formula; space group; functional; result
Ce₄Os₇; P3̄m1; r2SCAN meta-GGA; "volumetric mass density 14.48 g/cm3; formation energy with respect to competing phases 170 meV atom⁻¹; cohesive energy per atom 6.68 eV atom⁻¹; N(E_F) 1.30 per eV per atom"
HfZrSe4; C2/c; r²SCAN+rVV10; "volumetric mass density 6.07 g/cm3; formation energy with respect to competing phases 30 meV atom⁻¹; cohesive energy per atom 5.44 eV atom⁻¹"
Rb₂Cu₂ZnSeS₂; Pnma; r²SCAN+rVV10; "volumetric mass density 3.77 g/cm3; formation energy with respect to competing phases 106 meV atom⁻¹; cohesive energy per atom 3.34 eV atom⁻¹"
ThMn12-type YFe₁₂; -; r2SCAN meta-GGA; "volumetric mass density 7.35 g/cm3; formation energy with respect to competing phases 33 meV atom⁻¹; cohesive energy per atom 4.60 eV atom⁻¹; N(E_F) 0.63 per eV per atom"
Gd₃Be₄ScAl₄O₁₆; Pm; r2SCAN meta-GGA; "volumetric mass density 5.24 g/cm3; formation energy with respect to competing phases 76 meV atom⁻¹; cohesive energy per atom 6.59 eV atom⁻¹"
ZnTi₃N₂; P6₃/mmc; r2SCAN meta-GGA; "volumetric mass density 5.53 g/cm3; formation energy with respect to competing phases 43 meV atom⁻¹; cohesive energy per atom 5.58 eV atom⁻¹; N(E_F) 0.38 per eV per atom"
Re₈OsSiAs₂₀; C2/m; r²SCAN+rVV10; "volumetric mass density 10.59 g/cm3; formation energy with respect to competing phases 46 meV atom⁻¹; cohesive energy per atom 4.68 eV atom⁻¹; N(E_F) 0.20 per eV per atom"
W₁₀Re₂GeSi; Pmma; r2SCAN meta-GGA; "volumetric mass density 17.86 g/cm3; formation energy with respect to competing phases 46 meV atom⁻¹; cohesive energy per atom 7.39 eV atom⁻¹; N(E_F) 0.48 per eV per atom"